Calculated properties

At the PBEsol level, a (001)-oriented film of nickel germanide (NiGe) (~9 Å thick, outermost Ge replaced by Si) shows a density of electronic states g(E) within roughly 0.2 eV on either side of the Fermi level of 0.449 states/eV per atom.